DFT results

Within r2SCAN, an O atom (neighbours Zn at 1.93 Å (which has 3 O), Zn at 2.02 Å (4 O), In at 2.10 Å (5 O), In at 2.25 Å (6 O); 2.25 Å from the defect) at an O vacancy (charge +2; the missing O was bonded to 1 In and 3 Zn; nearest metals Zn at 1.9 Å, Zn at 2.1 Å, In at 2.6 Å, Zn at 2.9 Å and Ga at 3.3 Å) in a-InGaZnO₄ obtained at a quenching rate of 270 K ps⁻¹ (remark: not checked against measurements; a learned potential made the glass; includes a lasting rearrangement of the glass; without the cell's charged background, about 0.2 eV higher per unit of positive charge; with the core hole its sign may differ) is found to have an initial-state O 1s binding-energy shift (relative to its element's mean in the defect-free film) of 0.56 eV and an initial-state O 1s binding-energy shift (relative to the same atom without the defect) of 0.67 eV.